Simulation summary

crystal, system, functional, remark, "overall reaction energy, separated reactants to separated products [eV]"
amorphous HfO2 with 6.7 OH/nm², "reaction [C6H6N]* + InMe3 → Me* + [C6H6N]InMe2 (InMe3 = trimethylindium) at a full inhibitor layer of aniline (bound by aniline + OH* → C6H6N* + H2O; 4.2 per nm²), less one molecule per cell,, lateral cell area: 1.19 nm²", r²SCAN+rVV10, not checked against measurements; one patch of a glass that a learned potential made, 1.05